First-principles data

[r²SCAN] w-BN (P63mc): Γ-point frequency of the computational cell's topmost phonon branch = 1143 cm-1
[MACE-MPA-0+D3(BJ) (machine-learned potential)] cuprous chromite (Cmcm), at p = 4.5 GPa (remark: doubtful: it relaxed to a cell whose proportions differ from the given one's by over 8%): Γ-point frequency of the computational cell's topmost phonon branch = 675.7 cm-1
[rVV10] GeSe (P21/m), on the lattice of GeS: Γ-point frequency of the computational cell's topmost phonon branch = 203.3 cm-1
[PBEsol] Ba2BiO6Sb (C2/m): Γ-point frequency of the computational cell's topmost phonon branch = 654.8 cm-1, energy of mixing ΔE_mix (reference states: BaBiO3 and BaSbO3, both in space group P-1) = -115.9 meV/atom